Computed values

Ti5Se4 (I4/m, No. 87) was studied in DFT (PBE), where its calculated band gap equals 0.00 eV.
GaAgOS (R3m, No. 160) was studied in DFT (PBE), where its volume equals 14.9 Å³ per atom.
AlGa3In2N6 (P3m1, No. 156) was studied in DFT (PBE), where its calculated smallest direct gap equals 0.465 eV.
Within HSE03, La2Mn2O7 (Fd-3m) is found to have a net moment of 0.55 μB per atom.